Simulation summary

* 4H-SiC (P63mc), Ni substitutional on Si, 4H structure, defect on Si_h with net charge -1 and 3 unpaired electrons, carrier scattering not included, 1e20 defects per cm³: r2SCAN + T-matrix and Boltzmann transport (remark: this method missed its lab check on dopants that give free carriers; the defect's scattering is probably a little low; leaves out scattering by the defect's spin or reorientation) mean inverse phonon lifetime at 2 THz from defect-induced force-constant changes alone 0.050 ns⁻¹, mean inverse phonon lifetime at 3 THz from defect-induced force-constant changes alone 0.26 ns⁻¹, mean inverse phonon lifetime at 4 THz from defect-induced force-constant changes alone 0.87 ns⁻¹, mean inverse phonon lifetime at 6 THz from defect-induced force-constant changes alone 6.6 ns⁻¹, mean inverse phonon lifetime at 8 THz from defect-induced force-constant changes alone 72 ns⁻¹, mean inverse phonon lifetime at 12 THz from defect-induced force-constant changes alone 68 ns⁻¹